Computed values

| formula | case | functional | remark | initial-state ΔBE(O 1s) vs. the O mean in the defect-free film [eV] | O 1s binding energy shift without final-state effects, relative to the same atom in the absence of the defect [eV] |
|---|---|---|---|---|---|
| a-InGaZnO$_4$ at a low density of 5.24 g/cm³ | O atom (bonded to 1 In and 2 Zn; to 2 In and 2 Zn without the defect; 1.92 Å from the defect) at an O vacancy holding one H (charge +1; as H on metal; the missing O was bonded to 1 In, 1 Ga and 1 Zn; nearest metals In at 2.1 Å, Zn at 2.4 Å, Ga at 3.3 Å, In at 3.5 Å and Zn at 3.7 Å) | r2SCAN | not checked against measurements; a learned potential made the glass; includes a lasting rearrangement of the glass; without the cell's charged background, about 0.2 eV higher per unit of positive charge; with the core hole its sign may differ | -0.09 | 0.19 |